First-principles data

RPBE//r2SCAN+rVV10 gives the reaction O-H* + MgCp2 → O-Mg(C5H5)* + CpH (first ligand exchange) on hydroxylated wurtzite ZnO(10-10) with 3.0 terminal OH, 3.0 bridging OH and 3.0 H2O per nm² (1.34 nm² cell) (remark: r2SCAN+rVV10 missed its lab check on barriers; a higher saddle may lie on the way; other bonds change too) an activation barrier (from the adsorbed state) of 0.27 eV, a transition-state energy (relative to the separated reactants) of 0.74 eV, a reverse barrier (from the adsorbed products) of 1.10 eV and an overall barrier (largest rise from any state to a later one, desorption included) of 0.74 eV.
r2SCAN+rVV10 gives the ligand transfer F* + HBr → Br* + HF, which hands Br to a top Zr atom (originally bonded to 6 F) on β-ZrF4(100) surface (1.54 nm² cell) (remark: this method missed its lab check on barriers; a barrierless path may exist) an activation barrier (from the adsorbed state) of 0.58 eV, a transition-state energy (relative to the separated reactants) of -0.06 eV and a reverse barrier (from the adsorbed products) of 0.24 eV.
rev-vdW-DF2//r2SCAN+rVV10 predicts that the reaction O-Zr(NEtMe)(OH)2* + H2O → O-Zr(OH)3* + HNEtMe (co-reactant's ligand exchange; following O-H* + Zr(NEtMe)4 → O-Zr(NEtMe)3* + HNEtMe and then O-Zr(NEtMe)3* + H2O → O-Zr(NEtMe)2(OH)* + HNEtMe and then O-Zr(NEtMe)2(OH)* + H2O → O-Zr(NEtMe)(OH)2* + HNEtMe; the grafted Zr is bonded to one O and one OH of the surface) on α-cristobalite SiO2(101) slab with 4.9 single Si–OH groups per square nanometer of surface (1.63 nm² cell) (remark: r2SCAN+rVV10 missed its lab check on barriers) has an activation barrier (from the adsorbed state) of 0.13 eV, a transition-state energy (relative to the separated reactants) of -0.50 eV, a reverse barrier (from the adsorbed products) of 1.02 eV and an overall barrier (largest rise from any state to a later one, desorption included) of 0.99 eV.
RPBE//r2SCAN+rVV10 predicts that the reaction SiCl3* + H* → SiCl2* + HCl(g) (elimination from an adsorbed fragment; the group's Cl leaves with the other site's H) at two neighbouring atoms of a step's edge (Si-SiCl3 and Si-H) on H-covered Si(001)-(2×1) with unrebonded SB step edges, apart from the reacting sites (4.73 nm² cell) (remark: not checked against measurements; a lower path may exist) has an activation barrier of 2.98 eV.
r2SCAN+rVV10 predicts that the etch step H(g) → H (on the site's neighbour Si), with the surface's Si-Si parted (the first reaction of H• near the Si-Si back bond of (*Ge)(*GeF)(*Si)SiF) on fluorine-passivated Si0.5Ge0.5(100)-2×1 surface with a single F bonded to every dimer atom (near the site: one Si that starts bonded to Si at 2.35, Si at 2.36, Si at 2.37 and Ge at 2.40 Å, 1.22 nm² cell) (remark: this method missed its lab check on barriers; another bond may react more easily; no saddle was found; one random arrangement of the alloy; semilocal DFT tends to lower or remove radicals' barriers) has an activation barrier (from the start of the path) of 0.00 eV.
HSE06-D3(BJ)//r2SCAN+rVV10 gives the etch step Cl2(g) → Cl (on a further Ge) + Cl (on the site's own Ge and its neighbour Ge), with the surface's Ge-Ge and Ge-Ge parted (the first reaction of Cl2 near the Ge-Ge back bond of (*Ge)(*GeH)2GeCl) on Ge(110), with one H on each top Ge atom (1.36 nm² cell) (remark: r2SCAN+rVV10 missed its lab check on barriers; another bond may react more easily) an activation barrier (from the adsorbed state) of 0.82 eV, a transition-state energy (relative to the separated reactants) of 0.55 eV, a reverse barrier of 1.25 eV and an overall barrier (largest rise from any state to a later one) of 0.82 eV.
rev-vdW-DF2//r2SCAN+rVV10 predicts that the reaction N-H* + SiH3(NiPr2) → N-SiH3* + HNiPr2 (first ligand exchange) on aminated monoclinic HfO2(001), with 3.8 bridging NH2 and 3.8 bridging OH per nm² (1.06 nm² cell) (remark: r2SCAN+rVV10 missed its lab check on barriers) has an activation barrier (from the adsorbed state) of 0.99 eV, a transition-state energy (relative to the separated reactants) of 0.35 eV and a reverse barrier (from the adsorbed products) of 0.47 eV.
RPBE//r2SCAN+rVV10 predicts that the ligand transfer Cl* + Hacac → acac* + HCl, which hands acac to a top La atom (originally bonded to 8 Cl) on LaCl3(10-10) slab (1.96 nm² cell) (remark: r2SCAN+rVV10 missed its lab check on barriers; a lower path may exist) has an activation barrier (from the adsorbed state) of 0.64 eV, a transition-state energy (relative to the separated reactants) of 0.50 eV, a reverse barrier (from the adsorbed products) of 0.18 eV and an overall barrier (largest rise from any state to a later one, desorption included) of 0.64 eV.
HSE06-D3(BJ)//r2SCAN+rVV10 with a CCSD(T) cluster correction predicts that the etch step (*N)3Si(NH2) + HF(g) + NH3(g) → (*N)3SiF + NH3(g) + NH3(g) (HF replacing NH2, with NH3 as the proton's relay) on (10-10) face of beta-Si3N4 carrying 4.5 NH2 and 4.5 NH groups per square nanometer (1.32 nm² cell) (remark: r2SCAN+rVV10 missed its lab check on barriers) has an activation barrier (from the adsorbed state) of 0.77 eV.
HSE06-D3(BJ)//r2SCAN+rVV10 gives the reaction H(g) + Cl* → HCl(g) (abstraction by a radical) at a surface Sn atom next to Ge on Cl-covered Ge(001)-2×1 (2.56 nm² cell) (remark: r2SCAN+rVV10 missed its lab check on barriers) an activation barrier (from the adsorbed state) of 0.10 eV, a transition-state energy (relative to the separated reactants) of 0.08 eV, a reverse barrier (from an intermediate) of 1.45 eV and an overall barrier (largest rise from any state to a later one, desorption included) of 0.30 eV.
r2SCAN+rVV10 gives the reaction Cl* + AlMe2* → AlMe2Cl (ligand's removal by a reducing agent's fragment; following AlMe2Cl → AlMe2* + Cl*; the grafted Al is bonded to four Ta of the surface) on Ta(110) clean surface (1.23 nm² cell) (remark: not checked against measurements; no saddle was found; the starting surface has a lower form) an activation barrier of 3.29 eV.
rev-vdW-DF2 on r2SCAN+rVV10 geometries predicts that the reaction Ge-Se + NH3 → Ge-NH2 + H-Se of one molecule with one Ge-Se bond in amorphous GeSe (at the bond with the lowest transition state found) (remark: barely checked against measurements; a learned potential made the glass; probably about 0.2 eV too low, to judge by coupled cluster on molecules) has an activation barrier (from the molecule's lowest state beside the bond) of 1.36 eV.
RPBE//r2SCAN+rVV10 gives the etch step *Al + *NH2 + HCl(g) + H2O(g) → *Al-Cl + H2O(g) + NH3(g) (HCl turning NH2 into NH3, with H2O as the proton's relay) on NH2/H-terminated AlN(10-10) (one NH2 per surface Al, one H per surface N) (0.93 nm² cell) (remark: not checked against measurements; a higher saddle may lie on the way; the saddle covers only a later part of the step) an activation barrier (from the start of the path) of 1.28 eV, a transition-state energy (relative to the separated reactants) of 0.07 eV and an overall barrier (largest rise from any state to a later one, desorption included) of 1.28 eV.
rev-vdW-DF2//r2SCAN+rVV10 gives the reaction Te(C2H5)2(g) → TeC2H5* + C2H5* (dissociative adsorption; TeC2H5 goes to the Ga atom and C2H5 to the As atom) at two bonded surface atoms (bare Ga and bare As) on clean (110) surface of GaAs (1.35 nm² cell) (remark: r2SCAN+rVV10 missed its lab check on barriers) an activation barrier (from the adsorbed state) of 1.69 eV, a transition-state energy (relative to the separated reactants) of 0.46 eV and a reverse barrier of 1.82 eV.
RPBE//r2SCAN+rVV10 gives the ligand transfer F* + AlCl(CH3)2 → Cl* + AlF(CH3)2, which hands Cl to a top Y atom (originally bonded to 8 F) on YF3(010) slab (1.66 nm² cell) (remark: r2SCAN+rVV10 missed its lab check on barriers; a higher saddle may lie on the way; a lower path may exist) an activation barrier (from the adsorbed state) of 0.48 eV, a transition-state energy (relative to the separated reactants) of 0.18 eV, a reverse barrier (from the adsorbed products) of 0.69 eV and an overall barrier (largest rise from any state to a later one, desorption included) of 0.61 eV.
rev-vdW-DF2//r2SCAN+rVV10 predicts that the ligand transfer F* + AlCl(CH3)2 → CH3* + AlFCl(CH3), which hands CH3 to a top Al atom (originally bonded to 2 O and 2 F; already with 2 CH3 in place of as many F) on α-Al2O3(0001) slab with a fluorinated surface holding 10.2 F per nm² (1.37 nm² cell) (remark: r2SCAN+rVV10 missed its lab check on barriers; a lower path may exist; the barrier may be largely the molecule's release from another site; the starting surface has a lower form) has an activation barrier (from the adsorbed state) of 2.73 eV, a transition-state energy (relative to the separated reactants) of 1.37 eV and a reverse barrier (from the adsorbed products) of 0.34 eV.
rev-vdW-DF2//r2SCAN+rVV10 predicts that the etch step HF(g) → F (on 1 Zr) + H (on 1 O), with the surface's Zr-F and Zr-F formed, and O-Zr and Zr-F parted (HF splitting its H-F bond, starting over Zr and O) on monoclinic ZrO2(-111) fluorinated to 18.0 F nm⁻² (1.33 nm² cell) (remark: not checked against measurements; a higher saddle may lie on the way; the saddle covers only a later part of the step; the surface is metastable, as it has a lower form) has an activation barrier (from the adsorbed state) of 0.99 eV and a transition-state energy (relative to the separated reactants) of 0.37 eV.
r2SCAN+rVV10 gives the etch step (*Sb)2(*SbCl)GaCl → the surface without it + GaCl(g) (GaCl leaving; once the site has reacted with 1 Cl2) on clean GaSb(110) (1.58 nm² cell) (remark: not checked against measurements; it's only for a move to another site; the saddle may be that of another motion) an activation barrier of 1.79 eV, a reverse barrier (from the adsorbed products) of 0.85 eV and an overall barrier (largest rise from any state to a later one, desorption included) of 2.04 eV.
RPBE//r2SCAN+rVV10 gives the etch step (*C)2Si(OH)2 + H2O(g) → (*C)Si(OH)3 + *CH (H2O breaking the Si-C back bond; once the site has reacted with 1 H2O) on 4H-SiC(0001) with a monolayer of H (one on each outermost Si atom) (0.98 nm² cell) (remark: r2SCAN+rVV10 missed its lab check on barriers; on the hexagonally stacked one of this polytype's two terraces) an activation barrier (from the adsorbed state) of 2.43 eV, a transition-state energy (relative to the separated reactants) of 2.29 eV and a reverse barrier of 2.34 eV.
r2SCAN+rVV10 predicts that the reaction Al-O + CH3OH → Al-OCH3 + H-O of one molecule with one Al-O bond in a-LaAlO3 (at one 1.81 Å bond picked as typical, with the attacked Al bonded to 4 O, and the leaving O to 2 Al and 2 La at angles of 94°, 97° and 158° to the bond) (remark: barely checked against measurements; a learned potential made the glass; other bonds change too; probably about 0.2 eV too low, to judge by coupled cluster on molecules; the search is unsure in glasses with a metal; includes the molecule's move from another atom, where it may react more easily; the attacked bond doesn't fully break) has an activation barrier (from the molecule's lowest state beside the bond) of 1.10 eV.
r2SCAN+rVV10 gives the etch step *Ga + *OH + HCl(g) + H2O(g) → *Ga-Cl + H2O(g) + H2O(g) (HCl turning OH into H2O, with H2O as the proton's relay) on hydroxylated β-Ga2O3(010) with 5.8 μ1-OH and 5.8 μ-OH per nm² (1.37 nm² cell) (remark: not checked against measurements; no saddle was found; the barrier from the intact adsorbed state is unknown) an activation barrier (from the start of the path) of 0.00 eV.
r2SCAN+rVV10 gives the reaction OMe* → O* + CH3* (ligand's decomposition on a metal; following MeOH → OMe* + H) on bare Pt(111) (1.07 nm² cell) (remark: not checked against measurements; its electronic state is in doubt) an activation barrier of 1.48 eV and a reverse barrier of 1.57 eV.
RPBE//r2SCAN+rVV10 predicts that the etch step *NH + HF(g) → F (on 1 Zr) + *NH-H (HF splitting its H-F bond; once the site has reacted with 1 HF) on clean ZrN(100) (1.36 nm² cell) (remark: not checked against measurements; a barrierless path may exist) has an activation barrier (from the adsorbed state) of 0.66 eV, a transition-state energy (relative to the separated reactants) of -0.12 eV and a reverse barrier of 1.76 eV.
HSE06-D3(BJ)//r2SCAN+rVV10 predicts that the ligand transfer Cl* + Hacnac → acnac* + HCl (acnac = 4-iminopent-2-en-2-olate), which hands acnac to a top Cu atom (originally bonded to 3 Cl) on CuCl(110) (1.60 nm² cell) (remark: r2SCAN+rVV10 missed its lab check on barriers; no saddle was found; other bonds change too; the product has a lower form; the whole slab distorted, so it may not be the real surface) has an activation barrier (from the adsorbed state) of 2.71 eV.